formula	system	method	remark	⁷¹Ga NMR quadrupolar coupling parameter C_Q [MHz]	asymmetry parameter η of the electric field gradient tensor
low-density amorphous InGaZnO4 (5.53 g/cm³)	Ga atom (neighbours O at 1.76, 1.86, 1.90 and 2.13 Å; nearest metal Zn at 2.76 Å; 2.57 Å from the defect) at an O vacancy (charge +2; the missing O was bonded to 1 In and 2 Ga; nearest metals In at 2.1 Å, Ga at 2.6 Å, Ga at 2.6 Å, In at 3.3 Å and Zn at 3.4 Å)	HSE06 on r2SCAN geometries	such values missed their lab check; a learned potential made the glass	44.1	0.75